Calculated properties

* TlReO4 (Cmcm): HSE06 calculated E<sub>g</sub> 4.51 eV
* FeF<sub>3</sub> (P6<sub>3</sub>/mmc): r²SCAN+U calculated E<sub>g</sub> 3.73 eV
* VNbCrO<sub>6</sub> (C2): HSE06 calculated E<sub>g</sub> 2.43 eV
* LiZnGaF6 (P-31c): r²SCAN+U calculated E<sub>g</sub> 5.70 eV
* Cu<sub>3</sub>Cs<sub>3</sub>P<sub>2</sub> (R-3m): HSE06 calculated E<sub>g</sub> 1.86 eV
* GaBiO<sub>3</sub> (Pcca): r²SCAN+rVV10 calculated E<sub>g</sub> 2.35 eV
* Tl2HfBr6 (P4/mnc): HSE06 calculated E<sub>g</sub> 4.00 eV
* vacancy-ordered double perovskite PtRb<sub>2</sub>Cl<sub>6</sub> (Fm-3m): HSEsol calculated E<sub>g</sub> 3.34 eV
* LiAlH4 (I-4): HSE06 calculated E<sub>g</sub> 6.39 eV
* PrLi<sub>3</sub>As<sub>2</sub> (P-3m1): HSE06 (remark: 4f levels left out) calculated E<sub>g</sub> 0.50 eV
* Zn<sub>2</sub>Au<sub>3</sub>Sr (P6/mmm): r2SCAN calculated E<sub>g</sub> 0.00 eV
* B<sub>2</sub>C (P4/mmm): HSE06 calculated E<sub>g</sub> 2.20 eV